Computed values

When the reaction O-H* + Mo(NtBu)2(NMe2)2 → O-Mo(NtBu)2(NMe2)* + HNMe2 (Mo(NtBu)2(NMe2)2 = bis(tert-butylimido)bis(dimethylamido)molybdenum) at a full inhibitor layer of butylphosphonic acid (bound by BuPO3H2 + OH* → PC4H10O3* + H2O; 5.4 per nm²) on non-crystalline Al$_2$O$_3$ with 7.2 surface OH groups per square nanometer (1.11 nm² supercell, gas pressure 10 Pa) is calculated with transition-state theory on optB88-vdW//r2SCAN+rVV10 (remark: not checked against measurements; crowded by its periodic images; from a constrained structure, not a true saddle; one patch of a glass that a learned potential made; the reference layer relaxed to a lower form; the slab has a lower form; with estimated vibrations), the common logarithm of the forward reaction rate coefficient (per second, from the adsorbed state) at 250 °C is -172.2.
We ran transition-state theory on ωB97M-V//r2SCAN+rVV10 on the reaction O-H* + WF6 → O-WF5* + HF at a full inhibitor layer of acetic acid (bound by AcOH + OH* → C2H3O2* + H2O; 3.4 per nm²) on non-crystalline SiO$_2$ with 4.1 surface OH groups per square nanometer (1.45 nm² supercell, gas pressure 10 Pa) (remark: not checked against measurements; one patch of a glass that a learned potential made; the slab has a lower form; with estimated vibrations) and found that its common logarithm of the forward reaction rate coefficient (per second, from the adsorbed state) at 400 °C is -3.4.
We ran transition-state theory on optB88-vdW//r2SCAN+rVV10 on the reaction MoCl5 → MoCl5* (between the inhibitors) at a full inhibitor layer of pivalic acid (bound by tBuCOOH → C5H9O* + O* + ½ H2; 2.6 per nm²) on bare Mo(110) (1.54 nm² cell, gas at 10 Pa) (remark: not checked against measurements; from a constrained structure, not a true saddle; the adsorbed precursor is ionized, so this holds only at about one per cell; the top may be a constrained point on the way into the layer; with estimated vibrations) and found that its common logarithm of the forward reaction rate coefficient (per second, from the adsorbed state) at 400 °C is 9.0.
We ran transition-state theory on rev-vdW-DF2//r2SCAN+rVV10 on the reaction [C5H4N]* + Mo(CO)6 → [C5H4N]Mo(CO)5* + CO at a full inhibitor layer of pyridine (bound by pyridine → C5H4N* + ½ H2; 4.7 per nm²), less one molecule per cell, on W (110), bare (1.48 nm² supercell, gas pressure 10 Pa) (remark: not checked against measurements; from a constrained structure, not a true saddle; other bonds change too; the top may be a constrained point on the way into the layer; with estimated vibrations) and found that its common logarithm of the forward reaction rate coefficient (per second, from the adsorbed state) at 250 °C is -4.8.